Simulation summary

HSE06 + spin-orbit coupling run on Hg0.1875Zn0.25Cd0.4375Mg0.125Te/CdTe interface, pseudomorphic on Hg0.1875Zn0.25Cd0.4375Mg0.125Te(001) finished: electron barrier from the first layer into the second = 0.0610 eV, hole barrier from the first layer into the second = -0.0211 eV, calculated first layer's gap = 1.21 eV, calculated second layer's gap = 1.25 eV
HSE06 + spin-orbit coupling run on Ge/ZnS1−xSex (x = 0.625) interface, pseudomorphic on Ge(110) (remark: this method failed a lab check: barrier for electrons) finished: electron barrier from the first layer into the second = 0.00189 eV
HSE06 + spin-orbit coupling run on MgSe/GaSb on InAs0.75P0.25(110) (remark: this method failed a lab check: barrier for electrons) finished: electron barrier from the first layer into the second = -0.0344 eV
HSE06 + spin-orbit coupling run on ZnxCd1−xSe (x = 0.5)/CdS interface, pseudomorphic on Zn0.75Cd0.25Se(001) finished: electron barrier from the first layer into the second = -0.261 eV, hole barrier from the first layer into the second = 0.613 eV, calculated first layer's gap = 1.73 eV, calculated second layer's gap = 2.08 eV